First-principles data

Ga4InBa2Ge3 (P-4m2, no. 115) / DFT-r2SCAN / Ba 5d PDOS at EF (states/eV/Ba atom): 0.24 / In 5s PDOS at EF (states/eV/In atom): 0.088 / In 5p PDOS at EF (states/eV/In atom): 0.18 / Ga 4s PDOS at EF (states/eV/Ga atom): 0.072 / Ga 4p PDOS at EF (states/eV/Ga atom): 0.18 / Ge 4s PDOS at EF (states/eV/Ge atom): 0.052
Ir5CoV6 (C2/m, no. 12) / DFT-r2SCAN / V 3d PDOS at EF (states/eV/V atom): 0.68 / Co 3d PDOS at EF (states/eV/Co atom): 0.43 / Ir 5d PDOS at EF (states/eV/Ir atom): 0.23
ZnFe2 (P-3m1, no. 164) / DFT-r2SCAN / Fe 3d PDOS at EF (states/eV/Fe atom): 0.59 / Zn 3d PDOS at EF (states/eV/Zn atom): 0.018
ScNdGe (I4/mmm, no. 139) / DFT-r2SCAN / Nd 5d PDOS at EF (states/eV/Nd atom): 0.47 / Sc 3d PDOS at EF (states/eV/Sc atom): 0.79 / Ge 4s PDOS at EF (states/eV/Ge atom): 0.005 / Ge 4p PDOS at EF (states/eV/Ge atom): 0.099
In2ScBa (P4/mmm, no. 123) / DFT-r2SCAN / Ba 5d PDOS at EF (states/eV/Ba atom): 0.70 / Sc 3d PDOS at EF (states/eV/Sc atom): 1.06 / In 5s PDOS at EF (states/eV/In atom): 0.073 / In 5p PDOS at EF (states/eV/In atom): 0.44
Zr3Zn3Ga2 (Cmcm) / DFT-r2SCAN / Zr 4d PDOS at EF (states/eV/Zr atom): 1.20 / Zn 3d PDOS at EF (states/eV/Zn atom): 0.024 / Ga 4s PDOS at EF (states/eV/Ga atom): 0.014 / Ga 4p PDOS at EF (states/eV/Ga atom): 0.22
ZnCo2Y5 (I4/mcm, no. 140) / DFT-r2SCAN / Y 4d PDOS at EF (states/eV/Y atom): 0.83 / Co 3d PDOS at EF (states/eV/Co atom): 0.40 / Zn 3d PDOS at EF (states/eV/Zn atom): 0.012
CuCa2 (C2/m, no. 12) / DFT-r2SCAN / Ca 3d PDOS at EF (states/eV/Ca atom): 0.62 / Cu 3d PDOS at EF (states/eV/Cu atom): 0.056
AmAc5 (Cmmm, no. 65) / DFT-r2SCAN / Ac 6d PDOS at EF (states/eV/Ac atom): 0.93 / Ac 5f PDOS at EF (states/eV/Ac atom): 0.12 / Am 6d PDOS at EF (states/eV/Am atom): 0.82 / Am 5f PDOS at EF (states/eV/Am atom): 0.31
NbMnSi (P-62m) / DFT-r2SCAN / Nb 4d PDOS at EF (states/eV/Nb atom): 0.69 / Mn 3d PDOS at EF (states/eV/Mn atom): 0.77 / Si 3p PDOS at EF (states/eV/Si atom): 0.12
Ti3P2S8 (P-3m1, no. 164) / r2SCAN+rVV10 / Ti 3d PDOS at EF (states/eV/Ti atom): 1.03 / P 3p PDOS at EF (states/eV/P atom): 0.14 / S 3p PDOS at EF (states/eV/S atom): 0.051
LaYPd4Ge2 (P-6m2) / DFT-r2SCAN / La 5d PDOS at EF (states/eV/La atom): 0.76 / La 4f PDOS at EF (states/eV/La atom): 0.091 / Y 4d PDOS at EF (states/eV/Y atom): 0.47 / Pd 4d PDOS at EF (states/eV/Pd atom): 0.26 / Ge 4s PDOS at EF (states/eV/Ge atom): 0.030 / Ge 4p PDOS at EF (states/eV/Ge atom): 0.78